DFT results

Task: estimate the r2SCAN result for the (001) surface of V4SiSe8 (space group F-43m) (10.0 Å film) (remark: doubtful).
Answer: electron work function 4.9 eV

Task: estimate the LDA result for a (11-20)-oriented surface of Ti2CoAl (space group R3m) (8.5 Å thick film) (remark: doubtful).
Answer: electron work function 3.2 eV

Task: estimate the r2SCAN result for a slab model of the (010) surface of Ag3O4 (about 9 Å thick, with carbon in place of the outermost oxygen).
Answer: electron work function 4.5 eV

Task: estimate the PBEsol result for a (010)-oriented surface of Nb5Cr (space group Cmmm) (6.7 Å thick film).
Answer: electron work function 4.6 eV

Task: estimate the HSE06 result for a (100)-oriented surface of Au5Ag4 (space group I4/mmm) (4.3 Å thick film).
Answer: electron work function 4.8 eV

Q: What does PBEsol give for a slab model of the (100) surface of SrCo2Ga2 (about 10 Å thick, with tin in place of the outermost gallium)?
A: The electron work function is 3.6 eV.

Task: estimate the r2SCAN result for a (100)-oriented surface of MgNd2Ni2 (space group P4/mbm) (3.7 Å thick film).
Answer: electron work function 2.4 eV

Task: estimate the HSE06 result for a (0001) film of TaNi3 (about 13 Å thick, with Co for the outermost Ni) (remark: doubtful: the result may owe much to the strain of another method's geometry).
Answer: electron work function 4.7 eV

Q: What does PBEsol give for a (110)-oriented surface of Ru2PtNiAl4 (space group P4mm) (10.6 Å thick film)?
A: The electron work function is 4.9 eV.

Task: estimate the PBEsol result for a (100)-oriented surface of Ti4N5 (space group I4/m) (9.9 Å thick film).
Answer: electron work function 3.5 eV

Q: What does r2SCAN give for a (001)-oriented surface of HfTaSi (space group I4/mmm) (14.5 Å thick film)?
A: The electron work function is 3.2 eV.

Task: estimate the vdW-DF3-opt2 result for the (101) surface of Ta3Al2 (space group P4/mbm) (10.8 Å film).
Answer: electron work function 4.1 eV

Q: What does PBEsol give for a (100)-oriented surface of LaCoAs2 (space group P4/nmm) (11.7 Å thick film)?
A: The electron work function is 3.6 eV.

Task: estimate the PBEsol result for a (100)-oriented surface of Ce2Pd2In (space group P4/mbm) (7.7 Å thick film).
Answer: electron work function 3.0 eV

Task: estimate the PBEsol result for a slab model of the (010) surface of Zr3Pt3ZnAl2 (~12 Å thick ({10-10} of the parent hexagonal lattice)).
Answer: electron work function 4.1 eV

Q: What does HSE06 give for the (010) surface of Ca2MnBiO6 (space group C2/m) (8.3 Å film) (remark: not the ground state)?
A: The electron work function is 5.4 eV.

Q: What does r²SCAN+D3(BJ) give for a (001)-oriented surface of La2Rh2Zn (space group C2/c) (3.8 Å thick film)?
A: The electron work function is 2.8 eV.

Task: estimate the PBEsol+D3(BJ) result for a 2D sheet of InGaSSe2 (space group R3m) (2 layers thick) (remark: doubtful).
Answer: electron work function 4.2 eV

Q: What does HSE06 give for the (10-10) surface of Y3RuAl3Sn2 (space group P-62m) (18.6 Å film)?
A: The electron work function is 3.3 eV.

Task: estimate the PBEsol result for a (001)-oriented surface of Ni4CuSe8 (space group F-43m) (4.9 Å thick film).
Answer: electron work function 5.2 eV

Q: What does HSE06 give for a slab model of the (100) surface of SrPt2ZnGe (~9 Å thick, indexed on the ordered crystal's axes, outermost Pt replaced by Pd)?
A: The electron work function is 3.6 eV.

Task: estimate the r2SCAN result for a (100)-oriented surface of Hf4Rh3Zn (space group I4/mmm) (4.6 Å thick film).
Answer: electron work function 4.0 eV

Task: estimate the TM result for a (001)-oriented surface of Zr2NbCN2 (space group I4/mmm) (13.7 Å thick film).
Answer: electron work function 2.4 eV

Task: estimate the LDA result for the (110) surface of TiMo2 (space group I4/mmm) (6.6 Å film).
Answer: electron work function 5.0 eV

Task: estimate the LDA result for neutral iodine on the copper site in a sheet of CuI (36-atom supercell) (remark: doubtful: a label or description may not fit the structure that was computed).
Answer: electron work function 5.1 eV

Task: estimate the r2SCAN result for a (110)-oriented surface of Ra2LuMoO6 (space group Fm-3m) (5.9 Å thick film).
Answer: electron work function 3.1 eV

Task: estimate the HSE06 result for the (001) surface of TaNb3O8 (space group Immm) (3.5 Å film).
Answer: electron work function 5.6 eV

Task: estimate the LDA result for a slab model of the (100) surface of Sc2ZrIn (t_film ≈ 13 Å, surface ∥ parent {110}_tet).
Answer: electron work function 3.7 eV

Task: estimate the PBEsol result for a (11-20)-oriented surface of BaNi3 (space group R-3m) (6.1 Å thick film).
Answer: electron work function 3.2 eV

Task: estimate the r²SCAN+rVV10 result for a sheet of Ti2PSe2 (space group R-3m) (2 layers).
Answer: electron work function 5.5 eV

Task: estimate the r2SCAN result for the (11-20) surface of IrRhCoCu (space group P3m1) (5.3 Å film) (remark: doubtful).
Answer: electron work function 4.6 eV

Task: estimate the PBEsol result for a (110)-oriented surface of Ta2VFe (space group P4/mmm) (6.5 Å thick film).
Answer: electron work function 4.6 eV